| formula | system | method | remark | apparent barrier (transition state vs. separated reactants) [eV] | barrier height measured from the adsorbed state [eV] |
|---|---|---|---|---|---|
| a-SiO2 slab with 4.1 surface OH per nm² | reaction O-H* + MoO2Cl2 → O-MoO2Cl* + HCl at a full inhibitor layer of butylphosphonic acid (bound by BuPO3H2 + OH* → PC4H10O3* + H2O; 3.4 per nm²), 1.45 nm² cell | HSE06-D3(BJ)//r2SCAN+rVV10 | not checked against measurements; an unconfirmed saddle; one patch of a glass that a learned potential made; the slab has a lower form | 1.29 | 2.13 |